Computed values

At the r²SCAN on r²SCAN+rVV10 geometries level, a t-Hf₀.₅Zr₀.₅O₂ (101) slab in vacuum (P42/nmc, 6 cation layers) (indexed with a 3.6 × 3.6 × 5.2 Å unit cell, Hf and Zr alternating plane by plane, unpassivated faces, 1 Ba at Hf sites plus 1 vacant O site per 45 Å² cell, dopants in the outermost cation layer) (remark: not checked against measurements; the doped film is only metastable) shows a ΔE_sol per Ba, B1 BaO → m-HfO₂ of -1.914 eV per Ba and a change in vacuum-level discontinuity on dopant incorporation (surface near the dopants minus remote surface) of -1.23 eV.